Simulation summary

[PBE] AlB2-type CaGa₂(112̄0), 4.3 Å thick: E_vac − E_F = 3.40 eV